First-principles data

Formula	Symmetry	System	Method	Remark	Result
YNbSe4	I4_1/a	-	r2SCAN	-	volume 26.5 Å^3/atom
YAl2GaN4	Cmmm	on the lattice of ScAl2GaN4	DD-r²SCANH	-	theoretical band gap 3.56 eV
BiSeI	P21/m	-1% biaxial strain in the (100) plane	rev-vdW-DF2	-	strain energy 0.898 meV atom⁻¹; ⟨σ∥⟩ (tension positive) -0.398 GPa
CsKMoOF5	Imm2	biaxially strained by +2% in the (010) plane, cell otherwise fixed	r2SCAN	-	largest single-site spin moment (m_max) 0.897 μB; strain energy 0.065 meV atom⁻¹; ⟨σ∥⟩ (tension positive) 0.470 GPa
CdPb2SnS4	C2/m	-	r2SCAN	-	harmonic mean of the directional hole effective masses 0.305 mₑ; arithmetic mean of the Voigt and Reuss shear moduli 26.34 GPa; E_Hill 68.96 GPa; Poisson's ratio (Voigt–Reuss–Hill average) 0.309; aggregate compressional wave velocity VP 3.815 km s⁻¹
YC (yttrium monocarbide)	Cmcm	-	LDA	-	density of states within about 0.2 eV of the Fermi energy 0.438 states/eV per atom; average Fermi velocity 4.799 10⁵ m/s
Cs2NaInBr6	Fm-3m	-	PBEsol	doubtful	harmonic mean of the directional hole effective masses 1.194 mₑ
CrCd3	Pm-3m	-	PBEsol	not the ground state	θD^el 224.2 K